Calculated properties

| Crystal | Case | Functional | Remark | ε(+4/+2) above EV of bixbyite In2O3 [eV] |
|---|---|---|---|---|
| V_O + N near the interface of a-Al2O3 on bixbyite In2O3(001) | depth into In2O3 (bixbyite) from interface 1: 4.7 Å | TASK | one site in one model; the defect moves or rebonds away from this site; includes a wider rearrangement of the stack; the same calculation in HSE06 missed its lab check | 0.47 |